Simulation summary

r²SCAN gives TiSi on GaP(110) an energy per unit interface area of 1.15 J/m2.
r2SCAN+rVV10 predicts that the rhombohedral RbSmS2(0001)/rhombohedral Al2O3(0001) interface has an interfacial work of separation of 0.479 J/m2, a d_min (film–substrate) of 2.50 Å and a dipole potential step across the interface of -2.75 eV.
r2SCAN with HSE06 band edges gives the In/InAlP2(001) metal-semiconductor junction (remark: this method failed a lab check: a barrier's change between two contacts on one III–V crystal; this method failed a lab check: a barrier's change between two nitrides or other such compounds on Si or Ge) a Schottky barrier height for electrons of 1.23 eV and a Schottky barrier height for holes of 0.999 eV.
r2SCAN+rVV10 gives the cubic AgBr(100)/TiO2(100) (P42/mnm) interface an interfacial work of separation of 0.328 J/m2, a d_min (film–substrate) of 2.62 Å and a dipole potential step across the interface of 0.000574 eV.
r2SCAN+rVV10 gives the tetragonal Ca4P2O(110)/cubic GaAs(100) interface an interfacial work of separation of 1.17 J/m2, a d_min (film–substrate) of 2.33 Å and a dipole potential step across the interface of -2.73 eV.
r2SCAN+rVV10 gives P4/mbm YB4(001) on I41/a CaWO4(001) (remark: this method failed a lab check: work of separation) an interfacial work of separation of 1.85 J/m2.
r2SCAN+rVV10 predicts that the hexagonal Ru(10-10)/tetragonal Pd4Se(100) interface has an interfacial work of separation of 4.14 J/m2, a d_min (film–substrate) of 2.53 Å and a contact potential of -0.0178 eV.
r2SCAN+rVV10 gives the hexagonal C(0001)/rhombohedral ZnPtF6(12-32) interface (remark: this method failed a lab check: work of separation) an interfacial work of separation of 0.255 J/m2.
HSE06 with r2SCAN's spin-orbit shift predicts that WTe2 on antimonene has a calculated Eg(antimonene) of 1.47 eV and a calculated Eg(WTe2) of 1.14 eV.
r2SCAN+rVV10 gives Ni(111)/N-terminated tungsten carbide-type TaN(10−12) an interfacial work of separation of 2.75 J/m2, a work of adhesion Wad (at most 2γ_metal) of 2.75 J/m2, a contact angle θ of 83.6 deg and an interfacial distance of 1.53 Å.
r2SCAN+rVV10 with HSE06 band edges gives an orthorhombic SrV2O6(001)/cubic Ge(110) junction a valence band offset Ev(SrV2O6) − Ev(Ge) of -3.98 eV and a conduction band offset Ec(SrV2O6) − Ec(Ge) of -0.447 eV.
r2SCAN+rVV10 gives the monoclinic Pd7Se2(001)/cubic Cu(110) interface, fit 3 an interfacial work of separation of 2.98 J/m2, a d_min (film–substrate) of 2.39 Å and a contact potential of 0.314 eV.